First-principles data

Task: estimate the r2SCAN result for the complex formed by Al incorporated on the In sublattice and C incorporated on the O sublattice (AlIn–CO) in cubic diindium trioxide (charge +4, C1 symmetry, local vibrational mode: the 6th highest of 7 found about its light atoms, mostly of atoms other than the defect's C and Al) (remark: its lab check passed, but had no case like this; further local modes may be missing).
Answer: harmonic vibrational wavenumber 684 cm⁻¹

Task: estimate the r2SCAN result for AlN [P63mc] (wurtzite structure, under a constant hydrostatic pressure of 8 GPa, in shear on (0001) along [1-100], other stresses relaxed, stress and strain counted from the hydrostatic state).
Answer: ρv² of the slowest elastic wave under 24.5% shear strain 17.6 GPa

Task: estimate the LAK + Boltzmann transport with a constant mean free path result for TiP-type HfAs [P63/mmc, hexagonal] (r2SCAN lattice parameters and atomic positions) (remark: not checked against measurements).
Answer: three-axis-averaged transverse orbital Δρ/ρ(0) at Bℓ = 100 T nm (ℓ the mean free path) 4.7 %, three-axis-averaged transverse orbital Δρ/ρ(0) at Bℓ = 1000 T nm (ℓ the mean free path) 120 %, longitudinal orbital magnetoresistance Δρ/ρ at Bℓ = 100 T nm, averaged over three axes 2.6 % and longitudinal orbital magnetoresistance Δρ/ρ at Bℓ = 1000 T nm, averaged over three axes 38 %

Task: estimate the scalar-relativistic r2SCAN result for an isolated pair of neutral Si and Zn atoms (lowest electronic state found, spin-unrestricted).
Answer: S² expectation value at an internuclear distance of 0.2 Å 0.81, S² expectation value at an internuclear distance of 0.25 Å 0.00, S² expectation value at an internuclear distance of 0.3 Å 0.00, S² expectation value at an internuclear distance of 0.35 Å 0.00, S² expectation value at an internuclear distance of 0.4 Å 0.00 and S² expectation value at an internuclear distance of 0.45 Å 0.00

Task: estimate the PBEsol ΔSCF on r2SCAN+rVV10 geometries result for a surface Ru atom (bonded to H and 9 Ru, and to Si of the adsorbate; 0.1 Å above the adsorbate-free surface's top heavy atom) beside reacted SiH(NMe2)3 (split into C6H18N3Si (on Ru) and H (on Ru)) on bare Ru(0001) surface (adsorbed at a surface density of 0.99 × 10¹⁴ per cm²) (remark: its lab check passed, but had no case like this; other products may be lower).
Answer: EB(Ru 3d5/2) (EF = 0, calibrated to one experimental line) 279.66 eV and Ru 3d5/2 BE shift from the substrate signal -0.33 eV

Task: estimate the ωB97M-V//ωB97X-D3(BJ) result for the gas-phase dissociative electron attachment e⁻ + EtCOOH → CH3CHC(O)OH⁻ + H (parent molecule: propionic acid) (remark: not checked against measurements).
Answer: thermodynamic energy threshold E_thr at 0 K 2.45 eV

Task: estimate the r2SCAN-D4//ωB97X-D3(BJ) result for electron-impact ion-pair formation from gas-phase MgH(NH2) yielding MgH⁺ and NH2⁻ (remark: not checked against measurements).
Answer: thermodynamic energy threshold E_thr at 0 K 9.93 eV

Task: estimate the ωB97M-V//r2SCAN+rVV10 with a CCSD(T) cluster correction result for the reaction Si2H5* → SiH* + SiH4(g) (elimination from an adsorbed fragment; the group's SiH3 leaves with one of its own H atoms) at the two atoms of one dimer (Si-Si2H5 and Si-H) on H-terminated Si(001)-(2×1) except at the reaction site (A = 2.36 nm² per surface cell) (remark: not checked against measurements).
Answer: activation barrier 1.87 eV, ΔE‡_rev (adsorbed products) 0.08 eV and effective energy barrier including the desorption step (largest climb from any state to any later state) 2.09 eV

Q: What does HSE06 (partly with r2SCAN force constants) + T-matrix and Boltzmann transport give for V_N in boron nitride [F-43m, cubic] (net charge +1 per defect, number density 1 x 10^20/cm^3, scattering by free charge carriers excluded) (remark: the same calculation in r2SCAN missed its lab check on dopants that give free carriers; the defect's scattering is probably a little low; from a small supercell, whose images affect the defect strongly; a lower structure may have been missed; this charge state may not be the stable one)?
A: The lattice thermal conductivity κL at 200 K is 848 W/mK, the lattice thermal conductivity κL at 400 K is 338 W/mK and the lattice thermal conductivity κL at 600 K is 271 W/mK.

Task: estimate the r2SCAN+rVV10 result for NH2/NH-bearing a-Si3N4 + 6.9 HCl(ads)/nm² in a rearranged geometry (surface area of 1.16 nm² per cell) (remark: a rebuilt layer, which a real surface needn't reach; from a provisional projection; one patch of a glass that a learned potential made).
Answer: mean ICOHP in the unmodified structure for the back bonds to Si that remain intact when surface N binds 1 added H and is lifted -7.52 eV and mean post-modification ICOHP of the unbroken back bonds to silicon for a lifted surface nitrogen atom bonded to 1 of the added hydrogen atoms -8.58 eV

Task: estimate the RPBE//r2SCAN+rVV10 result for the etch step *TaCl + *Cl → TaCl2(g) (the Ta is an adatom, and takes Cl from the terrace) on Ta(110) with 3.3 Cl per nm² on its terrace (1.23 nm² cell) (remark: not checked against measurements; the open-shell product is less sure).
Answer: overall activation barrier including product desorption (maximum energy increase from any state to a subsequent one) 4.41 eV

Q: What does ωB97M-V//ωB97X-D3(BJ) give for cleavage of free FeI(CO)4⁺ into Fe(CO)4 and I with the charge retained on the I fragment (remark: not checked against measurements; includes a large, rough spin-orbit shift; a ground state's spin is unsure)?
A: The ΔE_diss(0 K) is 4.62 eV.

Task: estimate the PBE0-D3(BJ)/SMD//B3LYP-D4 result for the aqueous cleavage of the Si-H bond of Si-H at a corner of a ten-atom cage cut from silicon and capped with H, as on a (111) face (a cluster model of silicon) by F⁻ (3 added explicit waters, c(etchant) = 1 mol/L, associative path instead of the lowest path located) (remark: this method missed its lab check).
Answer: Gibbs free energy barrier at 25 °C (largest rise from the reactants or any preceding minimum) 146.1 kJ mol⁻¹

Task: estimate the r2SCAN+rVV10//rev-vdW-DF2 result for Hhfac adsorbed on Ir(111) (Hhfac: hexafluoroacetylacetone (enol)) (remark: the same calculation in rev-vdW-DF2 missed its lab check).
Answer: adsorption energy E_ads (negative = bound) -2.37 eV and formation energy (gas-phase reference states: H2O, CH4, HF, H2) 8.19 eV

Task: estimate the PBEsol result for Al/Ta-substituted SrTiO3 in the perovskite structure (1 Ti-site Al and 1 Ti-site Ta per 8 f.u.) (lowest-energy configuration found, zero stress, space group Pm, pseudocubic axes with a ≤ b ≤ c) (remark: the same calculation in PBEsol on the r2SCAN+rVV10 structure missed its lab check).
Answer: electronic dielectric constant along a 5.68, high-frequency dielectric constant along b 5.68 and clamped-ion dielectric constant in the c direction 5.85

Q: What does B2GP-PLYP-D3(BJ)//ωB97X-D3(BJ) give for the process RhF5(g) + e⁻ → RhF4(g) + F⁺(g) + 2e⁻ (remark: not checked against measurements)?
A: The thermodynamic energy threshold E_thr at 0 K is 18.86 eV.

Task: estimate the r2SCAN result for an O atom (bonded to 3 In and 1 Ga; 3.25 Å from the defect) at an O vacancy holding one H (charge +1; as H on metal; the missing O was bonded to 4 In; nearest metals In at 2.1 Å, In at 2.2 Å, In at 2.3 Å, In at 3.0 Å and Ga at 3.3 Å) in amorphous In-Ga-O with In:Ga = 3:1 (remark: such values missed their lab check; a learned potential made the glass).
Answer: C_Q(¹⁷O) 1.97 MHz and ηQ 0.50

Task: estimate the r2SCAN + a Boltzmann size-effect model result for rhodium monosilicide [Pnma, orthorhombic] ((100)-oriented single crystal, current in the (100) plane at 90° to [010], completely diffuse boundary scattering at the surfaces) (remark: not checked against measurements; its bulk resistivity comes from a calculation that missed its lab check).
Answer: film resistivity ρ at t = 5 nm, T = 295 K 83.1 μΩ cm, film resistivity ρ at t = 10 nm, T = 295 K 75.5 μΩ cm and film resistivity ρ at t = 20 nm, T = 295 K 71.7 μΩ cm

Q: What does rev-vdW-DF2//r2SCAN+rVV10 give for the reaction SiMe2(nBu)(NMe2) → SiMe2(nBu)* + NMe2* (SiMe2(nBu)(NMe2) = butyl(dimethylamino)dimethylsilane) on pristine Cu(111) (A = 1.48 nm² per cell) (remark: not checked against measurements)?
A: The ΔE, separated reactants → adsorbed products is -0.28 eV.

Q: What does ωB97M-V//ωB97X-D3(BJ) give for gaseous WH2Cl⁺ (cation of: chlorodihydridotungsten)?
A: The ground state multiplicity M is 3.

Q: What does HSE06 give for Mo on Al's site in GaAl7N8 [Cm] (an ordered alloy, on the 4b site with 4 N neighbours at a mean 1.89 Å) (remark: less sure for a partly filled d or f shell; the host's gap may be too narrow)?
A: The (3+/2+) level relative to the valence band maximum is 0.97 eV, the (3+/2+) level's depth below the conduction band minimum is 4.26 eV, the (2+/+) level relative to the valence band maximum is 1.59 eV, the (2+/+) level's depth below the conduction band minimum is 3.64 eV, the (+/0) level relative to the valence band maximum is 3.68 eV and the (+/0) level's depth below the conduction band minimum is 1.54 eV.

Q: What does PBEsol give for a Li substitutional (LiC) in diamond (carbon) (q = +1, 2 unpaired spins, Li relaxed off-site) (remark: from a small supercell, whose images affect the defect strongly; rough, as a distortion around the defect is nearly unstable)?
A: The on-site force constant of Li along the softest direction is 2.5 eV/Å², the Li self-force constant in the principal direction of intermediate stiffness is 19.3 eV/Å² and the on-site spring constant k_max of lithium in the direction of greatest stiffness is 19.6 eV/Å².

Task: estimate the detailed balance with unit sticking on optB88-vdW//rev-vdW-DF2 result for AlH2(iPr-amd) adsorbed on Al-terminated θ-CuAl2(001) (iPr-amd: N,N'-diisopropylacetamidinate) (remark: the same calculation in rev-vdW-DF2 missed its lab check on binding energies).
Answer: log10 of the desorption rate constant in s⁻¹ at 200 °C 1.7, log10 of the desorption rate constant in s⁻¹ at 300 °C 5.2 and log10 of the desorption rate constant in s⁻¹ at 400 °C 7.6

Q: What does ωB97M-V/SMD//B3LYP-D4 with 12 explicit outer waters give for aqueous [TiOCl3(OH)]²⁻ (square pyramidal, singlet)?
A: The total intrinsic atomic orbital (IAO) charge on the outer waters is -0.42 e.